Simulation summary

KPd2O3 (space group R-3m)
functional: r2SCAN meta-GGA
absolute value of eQV_zz/h at the oxygen nucleus: 2.89 MHz
highest NQR transition frequency for O: 0.772 MHz

CsTcO4 (space group Pnma, #62)
functional: r2SCAN meta-GGA
absolute value of eQV_zz/h at the technetium nucleus: 0.618 MHz
highest NQR transition frequency for Tc: 0.102 MHz

LiBa5GaN3F5 (space group Pnma, #62)
functional: r2SCAN meta-GGA
absolute value of eQV_zz/h at the gallium nucleus: 83.1 MHz
highest NQR transition frequency for Ga: 41.6 MHz

K2Hf(IO3)6 (space group R-3, #148)
functional: r2SCAN meta-GGA
absolute value of eQV_zz/h at the hafnium nucleus: 242 MHz
highest NQR transition frequency for Hf: 51.9 MHz
Vzz(I): -58.2 ×10²¹ V/m²
η of the EFG at I: 0.39
absolute value of eQV_zz/h at the iodine nucleus: 969 MHz
highest NQR transition frequency for I: 282 MHz

CuGaGeTe4 (space group I-4, #82)
functional: r2SCAN+rVV10
absolute value of eQV_zz/h at the gallium nucleus: 1.91 MHz
highest NQR transition frequency for Ga: 0.957 MHz
Vzz(Ge): 0.191 ×10²¹ V/m²
η of the EFG at Ge: 0.00
absolute value of eQV_zz/h at the germanium nucleus: 0.907 MHz
highest NQR transition frequency for Ge: 0.151 MHz

Hf2RuAu6 (space group C2/m, #12)
functional: r2SCAN meta-GGA
absolute value of eQV_zz/h at the ruthenium nucleus: 107 MHz
highest NQR transition frequency for Ru: 29.9 MHz

K2Pd2Tl (space group R-3m)
functional: r2SCAN+rVV10
absolute value of eQV_zz/h at the palladium nucleus: 91.0 MHz
highest NQR transition frequency for Pd: 27.3 MHz
Vzz(Tl): 49.8 ×10²¹ V/m²
η of the EFG at Tl: 0.00

Ti2Rh5Ga (space group Pbam)
functional: r2SCAN meta-GGA
absolute value of eQV_zz/h at the gallium nucleus: 14.8 MHz
highest NQR transition frequency for Ga: 7.71 MHz

HfTiInC (space group P63mc, #186)
functional: r2SCAN meta-GGA
absolute value of eQV_zz/h at the titanium nucleus: 12.1 MHz
highest NQR transition frequency for Ti: 2.59 MHz
Vzz(In): -24.9 ×10²¹ V/m²
η of the EFG at In: 0.00
absolute value of eQV_zz/h at the indium nucleus: 466 MHz
highest NQR transition frequency for In: 77.6 MHz

RbNa2MnBr6 (space group P1, #1)
functional: r2SCAN+U+rVV10
absolute value of eQV_zz/h at the manganese nucleus: 15.8 MHz
highest NQR transition frequency for Mn: 4.20 MHz

TiVPd4 (space group Pmmm)
functional: r2SCAN meta-GGA
absolute value of eQV_zz/h at the vanadium nucleus: 3.00 MHz
highest NQR transition frequency for V: 0.620 MHz

Ba2Pd3Cu (space group R-3m, #166)
functional: r2SCAN meta-GGA
absolute value of eQV_zz/h at the palladium nucleus: 209 MHz
highest NQR transition frequency for Pd: 59.4 MHz
Vzz(Cu): -5.73 ×10²¹ V/m²
η of the EFG at Cu: 0.00
absolute value of eQV_zz/h at the copper nucleus: 30.5 MHz
highest NQR transition frequency for Cu: 15.2 MHz

C6H4Cu2N4S2 (space group P21/c, #14)
functional: r2SCAN+rVV10
absolute value of eQV_zz/h at the sulfur nucleus: 35.8 MHz
highest NQR transition frequency for S: 18.0 MHz

Fr2TlVF6 (space group R-3m, #166)
functional: r2SCAN+U
absolute value of eQV_zz/h at the vanadium nucleus: 10.6 MHz
highest NQR transition frequency for V: 2.27 MHz
Vzz(F): 6.11 ×10²¹ V/m²
η of the EFG at F: 0.31

KGd(CO3)F2 (space group Fddd, #70)
functional: r2SCAN meta-GGA
absolute value of eQV_zz/h at the gadolinium nucleus: 311 MHz
highest NQR transition frequency for Gd: 177 MHz
Vzz(C): 3.10 ×10²¹ V/m²
η of the EFG at C: 0.09
Vzz(F): 2.07 ×10²¹ V/m²
η of the EFG at F: 0.44

Ti5ZnBi2 (space group I4/mcm, #140)
functional: r2SCAN meta-GGA
absolute value of eQV_zz/h at the bismuth nucleus: 290 MHz
highest NQR transition frequency for Bi: 45.4 MHz

La10Ga3Ge3 (space group P-62m)
functional: r2SCAN meta-GGA
absolute value of eQV_zz/h at the germanium nucleus: 41.6 MHz
highest NQR transition frequency for Ge: 6.93 MHz

Sc3InAl (space group Cmcm, #63)
functional: r2SCAN meta-GGA
absolute value of eQV_zz/h at the aluminum nucleus: 8.91 MHz
highest NQR transition frequency for Al: 2.67 MHz

Sr2NI (space group R-3m)
functional: r2SCAN+rVV10
absolute value of eQV_zz/h at the nitrogen nucleus: 0.513 MHz
highest NQR transition frequency for N: 0.385 MHz
Vzz(I): 17.6 ×10²¹ V/m²
η of the EFG at I: 0.00
absolute value of eQV_zz/h at the iodine nucleus: 292 MHz
highest NQR transition frequency for I: 87.7 MHz

C24H28B2CaN16O2 (space group P-1, #2)
functional: r2SCAN+rVV10
absolute value of eQV_zz/h at the boron nucleus: 0.053 MHz
highest NQR transition frequency for B: 0.029 MHz
Vzz(O): -11.8 ×10²¹ V/m²
η of the EFG at O: 0.81
absolute value of eQV_zz/h at the oxygen nucleus: 7.32 MHz
highest NQR transition frequency for O: 2.00 MHz

CaScO(BO3) (space group Pnma, #62)
functional: r2SCAN meta-GGA
absolute value of eQV_zz/h at the scandium nucleus: 26.3 MHz
highest NQR transition frequency for Sc: 5.64 MHz
Vzz(B): 2.74 ×10²¹ V/m²
η of the EFG at B: 0.09
absolute value of eQV_zz/h at the boron nucleus: 2.69 MHz
highest NQR transition frequency for B: 1.35 MHz

La2ScIr4Ge3 (space group P-4m2, #115)
functional: r2SCAN meta-GGA
absolute value of eQV_zz/h at the scandium nucleus: 7.35 MHz
highest NQR transition frequency for Sc: 1.57 MHz

Ba5MgIn2 (space group I4/mcm, #140)
functional: r2SCAN meta-GGA
absolute value of eQV_zz/h at the indium nucleus: 188 MHz
highest NQR transition frequency for In: 30.4 MHz

qatranaite (CaZn2(OH)6·2H2O)
functional: r2SCAN meta-GGA
absolute value of eQV_zz/h at the zinc nucleus: 8.99 MHz
highest NQR transition frequency for Zn: 2.57 MHz